Calculated properties

DFT (r2SCAN) run on Y-In compound YIn (Pnma) finished: nearest neighbours (Y–In) = 3.11 Å